Task: estimate the r2SCAN meta-GGA result for Eu3Sb5O12 (space group I-43m).
Answer: largest atomic spin magnetic moment 5.962 μ_B

Q: What does r2SCAN meta-GGA give for a neutral Se-on-Mo antisite defect (Se_{Mo}) (site 2 of 3) in ordered W0.25Mo0.75Se2 (space group Pmm2) (supercell size: 24 atoms) (remark: doubtful: the moment doesn't fit the electron count, so bands are partly filled on this k-mesh)?
A: The total spin magnetic moment of the cell is 0.635 μ_B and the largest atomic spin magnetic moment is 0.395 μ_B.

Task: estimate the HSE06@PBE result for B3 AlAs.
Answer: calculated band gap Eg 2.1 eV
In the lab, it shows a band gap of 2.16 eV (298 K).

Task: estimate the DFT (PBE) result for LiPbOI (space group C2/m).
Answer: lattice constant a 14.46 Å, cell parameter along the b axis 4.096 Å and lattice constant c 8.592 Å

Q: What does DFT (PBE) give for the (110) surface of Heusler MnCo2Si (space group Fm-3m) (7.8 Å film) (remark: doubtful: it includes the strain energy of another functional's geometry)?
A: The surface energy is 2.1 J/m2.

Task: estimate the DFT (PBE) result for a neutral Al vacancy (site 1 of 3) in Be2Al3GaO8 (space group Pm) (42-atom cell).
Answer: average displacement of first-nearest-neighbor atoms away from the defect site 0.138 Å and displacement d_max of the most displaced host atom 0.264 Å

Task: estimate the DFT (PBEsol) result for NaBiZrTiO6 (space group Cm) (remark: doubtful: it includes the strain energy of another functional's geometry).
Answer: formation energy from the elements -2.5 eV per atom

Q: What does DFT (PBE) give for a neutral I vacancy (V_{I}) in Li4NI (space group R-3m) (supercell size: 24 atoms, reference: pure elements)?
A: The formation energy E_f is 3.0 eV.

Q: What does DFT (PBE) give for the (001) surface of ordered Ge0.5Si0.5O2 (space group P2/c) (film thickness 4.7 Å) (remark: doubtful)?
A: The surface energy is 0.6 J/m2.

Q: What does HSE06+D3(BJ) give for the (10-10) surface of 2H-AlN (film thickness 5.4 Å)?
A: The EA is 2.8 eV.
Experimentally, AlN (wurtzite, P63mc) has an electron affinity of 1.9 eV (298 K).

Task: estimate the MACE-MPA-0 (machine-learned potential) result for In2AlGaO6 (space group Pm).
Answer: speed of sound (shear waves, polycrystal) 3.514 km s⁻¹ and ΘD (elastic) 516.6 K

Q: What does DFT (PBEsol) give for a neutral B-on-Ga antisite defect (B_{Ga}) (site 2 of 5) in Ga5BP6 (space group P3m1) (supercell size: 36 atoms, reference: pure elements)?
A: The formation energy E_f is 0.6 eV.